HSE06 gives tetragonal Si2ClF5 [I4mm, No. 107] a volume per atom of 22.2 Å3/atom.

TM predicts that spinel MgTi2O4 ((110) biaxial strain, ε = +2%) has a volume per atom of 11.1 Å3/atom.

r2SCAN predicts that CsRb3Te4 [Pm] has a volume per atom of 41.9 Å3/atom.

r2SCAN predicts that In5AlAs6 [Pmm2] has a lowest ω_opt(Γ) (< 0 if imaginary) of 42.22 cm⁻¹, a direction-averaged lattice contribution to the thermal conductivity at 300 K of 15.00 W/(m·K) and a lattice thermal conductivity (κxx + κyy + κzz)/3 at 300 K with one isotope per element of 15.02 W/(m·K).